LDA predicts that orthorhombic TiNbMoGa (Cmm2) has a calculated electronic band gap of 0.0 eV.
DD-PBE0+SOC gives Ba2LaTaO6 (P21/c) a calculated electronic band gap of 5.7 eV.